Computed values

With LDA, we obtain for epsilon-elemental iron (-0.75% biaxial strain in the (11-20) plane) (remark: without LO-TO splitting) a top zone-centre optical mode of 366 1/cm.